{"formula": "Pt(MeCp)Me3 adsorbed on Ir(111), with a quarter layer of O in fcc hollows (2×2)", "case": "undissociated, 0.98 molecules/nm²", "xc": "r2SCAN+rVV10", "shortest bond from adsorbate C to surface Ir [Å]": 2.26, "largest change in Pt-C bond length on adsorption [Å]": 0.098, "largest change in C-C bond length on adsorption [Å]": 0.060, "largest change in C-H bond length on adsorption [Å]": 0.018}
{"formula": "amorphous In-Ga oxide (In:Ga = 1:1)", "case": "O atom (bonded to 2 In and 1 Ga at 1.86 to 2.18 Å), defect-free, quenched sample 3", "xc": "HSE06 on r2SCAN geometries", "remark": "such values missed their lab check; a learned potential made the glass", "quadrupole coupling C_Q of ¹⁷O [MHz]": 6.30}